- Si(NH2)(NHSiH3)3 + H2SO4 → NH3 + Si(NHSiH3)3(OS(O)2(OH)) in aqueous solution, non-ionized species at 1 mol·L⁻¹ in pure water, solvent not modeled explicitly: PBE0-D3(BJ)/SMD//B3LYP-D4 (remark: checked against only a few measurements) free energy of reaction ΔG_r (T = 25 °C) -77.1 kJ mol⁻¹
- reaction of Si(CH3)3(NHSiH3) with H2O in water to give Si(OH)(CH3)3 and SiH3(NH2), non-ionized species at 1 mol·L⁻¹ in pure water, solvent not modeled explicitly: r2SCAN-D4/SMD//B3LYP-D4 (remark: checked against only a few measurements) free energy of reaction ΔG_r (T = 25 °C) -41.7 kJ mol⁻¹
- reaction of HF with Si(GeH3)2(OSiH3)2 in water to give SiF(GeH3)(OSiH3)2 and GeH4, non-ionized species at 1 mol·L⁻¹ in pure water, solvent not modeled explicitly: r2SCAN-D4/SMD//B3LYP-D4 (remark: checked against only a few measurements; the continuum hydrates HF too weakly) free energy of reaction ΔG_r (T = 25 °C) -143.9 kJ mol⁻¹
- aqueous reaction HOOCCOOH + Zn(OH)(OSn(OH)3)(H2O)2 → Sn(OH)3(OC(O)(C(O)(OH))) + Zn(OH)2(H2O)2, non-ionized species at 1 mol·L⁻¹ in pure water, solvent not modeled explicitly: LC-ωPBE-D3(BJ)/SMD//B3LYP-D4 (remark: checked against only a few measurements) free energy of reaction ΔG_r (T = 25 °C) -3.7 kJ mol⁻¹
- reaction in water with H2O and Sn(OH)3(NHSn(OH)3) as reactants and Sn(OH)3(NH2) and Sn(OH)4 as products, non-ionized species at 1 mol·L⁻¹ in pure water, solvent not modeled explicitly: LC-ωPBE-D3(BJ)/SMD//B3LYP-D4 (remark: checked against only a few measurements) free energy of reaction ΔG_r (T = 25 °C) -15.5 kJ mol⁻¹
- the aqueous reaction CH3C(O)OOH + GeHF(SiH3)2 → CH3COOH + GeF(OH)(SiH3)2, undissociated molecules at 1 mol/L in pure water, no explicit solvent: ωB97M-V/C-PCM//B3LYP-D4 (remark: checked against only a few measurements) free energy of reaction ΔG_r (T = 25 °C) -369.2 kJ mol⁻¹
- solution-phase reaction H3PO4 + Si(OH)3(OGe(OH)3) = P(O)(OH)2(OGe(OH)3) + Si(OH)4 (forward direction, solvent: water), non-ionized species at 1 mol·L⁻¹ in pure water, solvent not modeled explicitly: PBE0-D3(BJ)/SMD//B3LYP-D4 (remark: checked against only a few measurements) free energy of reaction ΔG_r (T = 25 °C) 1.4 kJ mol⁻¹
- reaction of Cl2 with SiH2(SiH3)2 in water to give HCl and SiHCl(SiH3)2, non-ionized species at 1 mol·L⁻¹ in pure water, solvent not modeled explicitly: r2SCAN-D4/SMD//B3LYP-D4 (remark: checked against only a few measurements) free energy of reaction ΔG_r (T = 25 °C) -269.3 kJ mol⁻¹
- the aqueous reaction CH3COOH + Si(OH)3(NHSiH3) → Si(OH)3(OC(O)(CH3)) + SiH3(NH2), undissociated molecules at 1 mol/L in pure water, no explicit solvent: PBE0-D3(BJ)/SMD//B3LYP-D4 (remark: checked against only a few measurements) free energy of reaction ΔG_r (T = 25 °C) -10.3 kJ mol⁻¹
- the aqueous reaction H2O + SiHBr(SiH3)2 → HBr + SiH(OH)(SiH3)2, undissociated molecules at 1 mol/L in pure water, no explicit solvent: PBE0-D3(BJ)/SMD//B3LYP-D4 (remark: checked against only a few measurements) free energy of reaction ΔG_r (T = 25 °C) 26.2 kJ mol⁻¹
- the aqueous reaction CH3COOH + Si(OH)3(OAl(OH)2(H2O)) → Al(OH)2(OC(O)(CH3))(H2O) + Si(OH)4, undissociated molecules at 1 mol/L in pure water, no explicit solvent: LC-ωPBE-D3(BJ)/SMD//B3LYP-D4 (remark: checked against only a few measurements) free energy of reaction ΔG_r (T = 25 °C) 7.3 kJ mol⁻¹
- the aqueous reaction HF + SiF3(OS(O)2(OH)) → SiF4 + H2SO4, undissociated molecules at 1 mol/L in pure water, no explicit solvent: ωB97M-V/C-PCM//B3LYP-D4 (remark: checked against only a few measurements) free energy of reaction ΔG_r (T = 25 °C) -57.4 kJ mol⁻¹
- H3PO4(aq) + SiF(OH)2(OSiH3)(aq) → SiF(OH)2(OP(O)(OH)2)(aq) + SiH3(OH)(aq), non-ionized species at 1 mol·L⁻¹ in pure water, solvent not modeled explicitly: PBE0-D3(BJ)/SMD//B3LYP-D4 (remark: checked against only a few measurements) free energy of reaction ΔG_r (T = 25 °C) 16.9 kJ mol⁻¹
- reaction of SiF(NH2)3 with H2O in water to give NH3 and SiF(OH)(NH2)2, non-ionized species at 1 mol·L⁻¹ in pure water, solvent not modeled explicitly: DLPNO-CCSD(T)/CBS//B3LYP-D4 plus ωB97M-V/SMD solvation (remark: checked against only a few measurements) free energy of reaction ΔG_r (T = 25 °C) -47.9 kJ mol⁻¹
- reaction in water with HF and Zr(OH)3(OZr(OH)3) as reactants and ZrF(OH)3 and Zr(OH)4 as products, non-ionized species at 1 mol·L⁻¹ in pure water, solvent not modeled explicitly: PBE0-D3(BJ)/SMD//B3LYP-D4 (remark: checked against only a few measurements; the continuum hydrates HF too weakly) free energy of reaction ΔG_r (T = 25 °C) -47.3 kJ mol⁻¹
- the aqueous reaction H2O + Si(OSiH3)3(OP(O)(OH)2) → Si(OH)(OSiH3)2(OP(O)(OH)2) + SiH3(OH), undissociated molecules at 1 mol/L in pure water, no explicit solvent: ωB97M-V/SMD//B3LYP-D4 (remark: checked against only a few measurements) free energy of reaction ΔG_r (T = 25 °C) 1.2 kJ mol⁻¹, electronic energy difference ΔE_el (products minus reactants) 19.6 kJ mol⁻¹